First-principles data

Calculations on a pair of neutral N and Lu atoms in vacuum (lowest state identified, atoms colliding head-on, vs. initial relative kinetic energy) with scalar-relativistic LDA (remark: not checked against measurements) yield a distance of closest approach (at 1000 eV) of 0.4527 Å and a distance of closest approach (at 3000 eV) of 0.305 Å.

With scalar-relativistic ωB97M-V, we obtain for a pair of neutral Ag and Ba atoms in vacuum (lowest state identified, atoms colliding head-on, vs. initial relative kinetic energy) (remark: not checked against measurements) a distance of closest approach (at 1 eV) of 2.265 Å, a distance of closest approach (at 3 eV) of 2.078 Å, a distance of closest approach (at 10 eV) of 1.797 Å, a distance of closest approach (at 30 eV) of 1.522 Å, a distance of closest approach (at 100 eV) of 1.232 Å and a distance of closest approach (at 300 eV) of 0.988 Å.

With scalar-relativistic ωB97M-V, we obtain for a pair of neutral Sc and Ba atoms in vacuum (lowest state identified, atoms colliding head-on, vs. initial relative kinetic energy) (remark: not checked against measurements) a distance of closest approach (at 1000 eV) of 0.612 Å and a distance of closest approach (at 3000 eV) of 0.4278 Å.

Calculations on a pair of neutral Fe and Ga atoms in vacuum (lowest state identified, atoms colliding head-on, vs. initial relative kinetic energy) with scalar-relativistic MP2 (remark: not checked against measurements; less sure, as one determinant describes the pair poorly) yield a distance of closest approach (at 3 eV) of 1.748 Å.

With scalar-relativistic ωB97M-V, we obtain for a pair of neutral Ru and Pt atoms in vacuum (lowest state identified, atoms colliding head-on, vs. initial relative kinetic energy) (remark: not checked against measurements) a distance of closest approach (at 300 eV) of 0.963 Å, a distance of closest approach (at 1000 eV) of 0.734 Å and a distance of closest approach (at 3000 eV) of 0.538 Å.

With scalar-relativistic LDA, we obtain for an isolated pair of neutral Mn and Mo atoms (lowest electronic state found, head-on collision, by centre-of-mass energy) (remark: not checked against measurements) a distance of closest approach (at 1 eV) of 1.467 Å, a distance of closest approach (at 3 eV) of 1.424 Å, a distance of closest approach (at 10 eV) of 1.327 Å, a distance of closest approach (at 30 eV) of 1.185 Å, a distance of closest approach (at 100 eV) of 0.983 Å and a distance of closest approach (at 300 eV) of 0.791 Å.

With scalar-relativistic MP2, we obtain for a pair of neutral S and Mo atoms in vacuum (lowest state identified, atoms colliding head-on, vs. initial relative kinetic energy) (remark: not checked against measurements) a distance of closest approach (at 3000 eV) of 0.3671 Å.

Calculations on a pair of neutral Ti and Tc atoms in vacuum (lowest state identified, atoms colliding head-on, vs. initial relative kinetic energy) with scalar-relativistic PBE0 (remark: not checked against measurements) yield a distance of closest approach (at 1 eV) of 1.494 Å, a distance of closest approach (at 3 eV) of 1.448 Å, a distance of closest approach (at 10 eV) of 1.347 Å, a distance of closest approach (at 30 eV) of 1.201 Å, a distance of closest approach (at 100 eV) of 0.994 Å and a distance of closest approach (at 300 eV) of 0.797 Å.

With scalar-relativistic MP2, we obtain for a pair of neutral O and S atoms in vacuum (lowest state identified, atoms colliding head-on, vs. initial relative kinetic energy) (remark: not checked against measurements) a distance of closest approach (at 1000 eV) of 0.330 Å and a distance of closest approach (at 3000 eV) of 0.1997 Å.

With scalar-relativistic CCSD(T), we obtain for a pair of neutral C and Sr atoms in vacuum (lowest state identified, atoms colliding head-on, vs. initial relative kinetic energy) (remark: not checked against measurements) a distance of closest approach (at 1 eV) of 1.749 Å, a distance of closest approach (at 3 eV) of 1.550 Å, a distance of closest approach (at 10 eV) of 1.299 Å, a distance of closest approach (at 30 eV) of 1.067 Å, a distance of closest approach (at 100 eV) of 0.827 Å and a distance of closest approach (at 300 eV) of 0.602 Å.

With scalar-relativistic MP2, we obtain for a pair of neutral Kr and Pb atoms in vacuum (lowest state identified, atoms colliding head-on, vs. initial relative kinetic energy) (remark: not checked against measurements; lacks spin-orbit coupling, which matters here) a distance of closest approach (at 1 eV) of 2.484 Å, a distance of closest approach (at 3 eV) of 2.214 Å, a distance of closest approach (at 10 eV) of 1.885 Å, a distance of closest approach (at 30 eV) of 1.575 Å and a distance of closest approach (at 100 eV) of 1.245 Å.

With scalar-relativistic Hartree-Fock, we obtain for an isolated pair of neutral Ca and Ru atoms (lowest electronic state found, head-on collision, by centre-of-mass energy) (remark: not checked against measurements) a distance of closest approach (at 3 eV) of 1.996 Å, a distance of closest approach (at 10 eV) of 1.587 Å, a distance of closest approach (at 30 eV) of 1.309 Å, a distance of closest approach (at 100 eV) of 1.031 Å, a distance of closest approach (at 300 eV) of 0.807 Å and a distance of closest approach (at 1000 eV) of 0.578 Å.